Calculated properties

formula & symmetry & case & theory & remark & result & experiment \\
\hline
Y9Sc2InN12 & C2/m & +3% uniaxial strain along [001] & GGA-PBE & doubtful & conduction-band effective mass 0.26 m_e & - \\
HgZnAsBr & R3m & - & MACE-MPA-0 (machine-learned potential) & - & formation energy -0.25 eV per atom & - \\
InGa$_7$PAs$_7$ & #8 & +3% isotropic strain within the (001) plane & HSE & doubtful: the step to a band edge, which was taken from another method's bands, may not hold here & computed band gap 0.24 eV & - \\
Cd$_2$SSe & #156 & at a pressure of 1 GPa & GW (G0W0 from PBEsol) & - & computed min. direct gap 1.428 eV & - \\
Mo2SSe2Te & P3m1 & -0.75% biaxial strain in the (0001) plane & PBE+D3(BJ) & - & hole effective mass m$_h$* harmonically averaged over directions 1.090 m_e; strain energy per atom 1.710 meV atom⁻¹; direction-averaged in-plane stress σ$_{ip}$ (positive for tension) -1.686 GPa & - \\
Pb$_3$HfTiO$_7$ & #107 & - & PBE0 & - & computed min. direct gap 3.715 eV & - \\
GeBiSbTe4 & - & two-dimensional structure, +2% in-plane biaxial strain & PET-OMat-S (machine-learned potential) & - & strain energy per atom 4.359 meV atom⁻¹; mean in-plane stress (σ$_{xx}$ + σ$_{yy}$)/2 (negative in compression) 1.459 N/m & - \\
Sr$_2$HfTiO$_6$ & #87 & - & GLLB-SC & doubtful & hole effective mass m$_h$* harmonically averaged over directions 2.182 m_e & - \\
MoWO$_5$ & #65 & - & GGA-PBEsol & - & density 4.850 g/cc; average nearest-neighbor distance 1.860 Å; unit-cell edge length a 7.384 Å; unit cell dimension b 9.027 Å; unit-cell edge length c 7.391 Å & - \\
CoNiSi4 & C2/m & +4.5% shear strain between [010] and [001] & GFN1-xTB (tight binding) & - & strain energy per atom 2.785 meV atom⁻¹; shearing stress 1.599 GPa & - \\
HgCuAs & #129 & at a pressure of 6 GPa & GGA-PBE & - & V/N 17.7 Å³/atom & - \\
Ba2SrHf3O9 & P4/mmm & - & SevenNet-0 (machine-learned potential) & - & formation energy -3.41 eV per atom & - \\
Cu3Au-type ScPt$_3$ & - & - & r²SCAN & - & electronic DOS in a window of about ±0.2 eV centered on the Fermi energy 0.679 states/eV per atom; average Fermi velocity 4.037 10⁵ m/s; Hill shear modulus 100.9 GPa; modulus of elasticity (Hill average) 262.6 GPa; stiffness matrix element C11 319.6 GPa; stiffness matrix element C12 169.9 GPa & - \\
ScBiAl2O6 & P4/mmm & - & DFT-LDA & without LO-TO splitting & maximum zone-center phonon frequency (no LO-TO splitting) 900 1/cm & - \\
TiPt$_7$Si$_5$Ge$_3$ & #6 & +0.75% [100] uniaxial strain & PET-OMat-S (machine-learned potential) & - & V/N 16.0 Å³/atom & - \\
Hf2Zr5CN6 & Cm & -1.2% biaxial strain in the (001) plane & GGA-PBEsol & - & maximum distance from Zr to its first-shell neighbors 2.322 Å; strain perpendicular to the (001) plane 0.876 % & - \\
cubic calcium metasilicate perovskite & #221 & - & GGA-PBEsol & - & K$_0$ 231 GPa & bulk modulus = 232 GPa (perovskite, X-ray diffraction compression) \\
TiTaWSi$_6$ & #3 & - & r²SCAN & - & density 7.715 g/cc; average nearest-neighbor distance 2.531 Å; unit-cell edge length a 4.704 Å; unit cell dimension b 6.497 Å; unit-cell edge length c 4.716 Å; ∠(a, c) of the conventional cell 119.8 degrees & - \\
LiCdSn & #194 & constrained to the LiMgSn lattice & PBE+rVV10L & doubtful & electronic DOS in a window of about ±0.2 eV centered on the Fermi energy 0.444 states/eV per atom & - \\
lithium tellurite & #9 & +0.5% isotropic strain within the (100) plane & PET-OMat-S (machine-learned potential) & - & strain energy per atom 0.175 meV atom⁻¹; direction-averaged in-plane stress σ$_{ip}$ (positive for tension) 0.418 GPa & - \\
InScO$_3$ & #161 & - & SCAN & - & computed min. direct gap 3.160 eV & - \\
WGeSi$_2$O$_8$ & #12 & +1% [010] uniaxial strain & PET-OMat-S (machine-learned potential) & - & V/N 9.5 Å³/atom & - \\
33R-silicon carbide & #160 & -2% [1$\bar{1}$00] uniaxial strain & DFT-LDA & - & hole effective mass m$_h$* harmonically averaged over directions 0.679 m_e; strain energy per atom 6.221 meV atom⁻¹; uniaxial normal stress (compression negative) -9.716 GPa & SiC (6H, P63mc): hole mass = 1 m_e (p-type, Hall measurements) \\
ZrSnN$_2$Cl$_2$ & - & two-dimensional structure, in-plane ε$_{xx}$ = ε$_{yy}$ = -1% & HSE06@PBE & - & computed min. direct gap 2.918 eV & - \\